First-principles data

## cubic ZnIr2Se4 (#227)
r2SCAN results
mass density: 8.79 g/cm^3
E_hull (compound itself excluded from the hull): 25 meV per atom
cohesive energy E_c: 4.18 eV/atom

## orthorhombic EuO(OH) (#31)
r²SCAN+rVV10 results
calculated minimum direct band gap: 0.39 eV

## orthorhombic MnThF6 (#31)
r²SCAN+U results
volume: 12.7 Å^3/atom

## tetragonal TiGeSb (#129)
PBE results
total magnetic moment per atom: 0.00 Bohr magnetons per atom

## orthorhombic CaBe2(BO3)2 (#70)
r2SCAN results
calculated electronic band gap: 6.13 eV

## trigonal Lu2CuSe3Cl (#156)
DD-r²SCANH with spin-orbit coupling results
lowest direct band-to-band transition energy minus band gap in DD-r2SCANH: 0.99 eV

## rhombohedral Be2NF (#166)
r2SCAN results
mass density: 2.84 g/cm^3
E_hull (compound itself excluded from the hull): 45 meV per atom
cohesive energy E_c: 5.35 eV/atom

## CsCrF3 (P4/mmm)
r²SCAN+U results
mass density: 4.99 g/cm^3
E_hull (compound itself excluded from the hull): 99 meV per atom